formula  system  functional  shortest Mg–Mo interatomic distance [Å]  net atomic charge of the Mg solute from Bader analysis [e]  increase in normal expansion over the pure, solute-free grain boundary [Å]
Mg in bcc Mo (at the Σ7 (321)[-111] STGB)  substituting for Mo, 1.08 solute atoms per nm²  r2SCAN  2.78  1.56  0.02